DFT results

molybdenum monocarbide in P-6m2, vacancy-mediated Au diffusion, C-site species + V_C pair, chemical-potential range cut off by elemental precipitation or spontaneous vacancies, stability against other compounds not imposed by r2SCAN meta-GGA (remark: this method missed its lab check; an upper bound; diffusion in real samples may be far faster) => activation energy of diffusion with equilibrium vacancies, Mo-rich 4.06 eV, activation energy of diffusion with equilibrium vacancies, C-rich 4.49 eV
titanium disilicide in Cmcm, vacancy-mediated Mg diffusion, replacing silicon, paired with a silicon vacancy, axes a < c < b, rich limits from the pure elements or spontaneous vacancy formation, competing compounds not considered by r2SCAN meta-GGA (remark: this method missed its lab check; diffusion in real samples may be far faster) => activation energy of diffusion with equilibrium vacancies, Ti-rich 0.80 eV, activation energy of diffusion with equilibrium vacancies, Si-rich 1.50 eV
hafnium(III) nitride in Fm-3m, vacancy-mediated Cr diffusion, Hf-site species + V_Hf pair, chemical-potential range cut off by elemental precipitation or spontaneous vacancies, stability against other compounds not imposed by RPBE on r²SCAN geometries (remark: the same calculation in r2SCAN missed its lab check; diffusion in real samples may be far faster) => activation energy of diffusion with equilibrium vacancies, Hf-rich 3.70 eV, activation energy of diffusion with equilibrium vacancies, N-rich 2.94 eV
Ni2Al3 in P-3m1, vacancy-mediated Sc diffusion, solute Sc substituted for Ni plus an Ni vacancy as the starting pair, whose minimum-energy configuration has Sc on the Al site, rich conditions bounded by the pure elements or by vacancies forming spontaneously, ignoring competing phases by PBEsol on r²SCAN geometries (remark: the same calculation in r2SCAN missed its lab check; may not be converged with the cell's size; an upper bound; diffusion in real samples may be far faster) => activation energy of diffusion with equilibrium vacancies, Ni-rich 2.92 eV, activation energy of diffusion with equilibrium vacancies, Al-rich 1.36 eV
Nb in Im-3m, Os migration by the vacancy mechanism, on Nb's site, paired with a vacancy of Nb by optB86b-vdW on r²SCAN geometries (remark: the same calculation in r2SCAN missed its lab check on differences between solutes) => activation energy of diffusion with equilibrium vacancies 4.57 eV, activation energy for diffusion with a frozen-in vacancy concentration 1.77 eV
molybdenum in Im-3m, vacancy-mediated La diffusion, occupying the Mo lattice site, associated with a missing Mo atom by RPBE on r²SCAN geometries (remark: the same calculation in r2SCAN missed its lab check on differences between solutes) => activation energy of diffusion with equilibrium vacancies 3.59 eV, activation energy for diffusion with a frozen-in vacancy concentration 0.80 eV
titanium diboride in P6/mmm, vacancy-mediated Re diffusion, Ti-site species + V_Ti pair, chemical-potential range cut off by elemental precipitation or spontaneous vacancies, stability against other compounds not imposed by r2SCAN meta-GGA (remark: this method missed its lab check; may not be converged with the cell's size; diffusion in real samples may be far faster) => activation energy of diffusion with equilibrium vacancies, Ti-rich 11.39 eV, activation energy of diffusion with equilibrium vacancies, B-rich 8.02 eV
tantalum heminitride in P-31m, vacancy-mediated Y diffusion, Ta-site species + V_Ta pair, chemical-potential range cut off by elemental precipitation or spontaneous vacancies, stability against other compounds not imposed by optB86b-vdW on r²SCAN geometries (remark: the same calculation in r2SCAN missed its lab check; diffusion in real samples may be far faster) => activation energy of diffusion with equilibrium vacancies, Ta-rich 6.15 eV, activation energy of diffusion with equilibrium vacancies, N-rich 4.60 eV
tantalum(III) nitride in P-62m, vacancy-mediated Re diffusion, Ta-site species + V_Ta pair, chemical-potential range cut off by elemental precipitation or spontaneous vacancies, stability against other compounds not imposed by optB86b-vdW on r²SCAN geometries (remark: the same calculation in r2SCAN missed its lab check; may not be converged with the cell's size; diffusion in real samples may be far faster) => activation energy of diffusion with equilibrium vacancies, Ta-rich 6.05 eV, activation energy of diffusion with equilibrium vacancies, N-rich 3.37 eV
titanium in P63/mmc, vacancy-mediated Ca diffusion, occupying the Ti lattice site, associated with a missing Ti atom by RPBE on r²SCAN geometries (remark: the same calculation in r2SCAN missed its lab check on differences between solutes; a structure wasn't relaxed in its final electronic state) => activation energy of diffusion with equilibrium vacancies 2.35 eV, activation energy for diffusion with a frozen-in vacancy concentration 0.26 eV
zirconium disilicide in Cmcm, vacancy-mediated Zn diffusion, on Si's site, paired with a Si vacancy, axes c < a < b, rich limits from the pure elements or spontaneous vacancy formation, competing phases ignored by RPBE on r²SCAN geometries (remark: the same calculation in r2SCAN missed its lab check; diffusion in real samples may be far faster) => activation energy of diffusion with equilibrium vacancies, Zr-rich 1.33 eV, activation energy of diffusion with equilibrium vacancies, Si-rich 2.16 eV
nickel monosilicide in Pnma, vacancy-mediated Rh diffusion, Ni-site species + V_Ni pair, cell setting b < a < c, chemical-potential range cut off by elemental precipitation or spontaneous vacancies, stability against other compounds not imposed by r2SCAN meta-GGA (remark: this method missed its lab check; diffusion in real samples may be far faster) => activation energy of diffusion with equilibrium vacancies, Ni-rich 4.67 eV, activation energy of diffusion with equilibrium vacancies, Si-rich 3.72 eV